First-principles data

Crystal & Symmetry & System & Theory & V/N [A^3/atom] \\
\hline
Mg2CdZn2S5 & I-4m2 & -1.5% biaxial strain in the (001) plane & PBEsol & 21 \\
AlZn3 & P-6m2, No. 187 & - & HISS & 15 \\